Calculated properties

PBE run on LuCo4Ge2 in P42/mnm finished: mean atomic volume = 13.6 Å^3/atom